First-principles data

Within r2SCAN-D4//ωB97X-D3(BJ), the gas-phase dissociative electron attachment e⁻ + Si(OMe)3(Me-amd) → Si(OMe)3 + Me-amd⁻ (Me-amd: N,N'-dimethylacetamidinato) (remark: not checked against measurements) is found to have a 0 K thermochemical limit for the reaction of 2.47 eV.

Within PBEsol on HSE06 geometries, the model's 2 O atoms bonded to two Al and one In in the amorphous Al2O3 in a stack of a-Al2O3/a-InGa3Zn2O8 stack (remark: atoms' shifts narrowly missed their lab check; one small model of the interface) is found to have a mean initial-state O 1s core-level shift (CLS), referenced to the average BE inside the a-Al2O3 of 0.21 eV, a minimum initial-state O 1s core-level shift relative to the mean line inside the amorphous Al2O3 of 0.18 eV and a maximum initial-state O 1s binding energy minus the corresponding average inside the amorphous Al2O3 of 0.25 eV.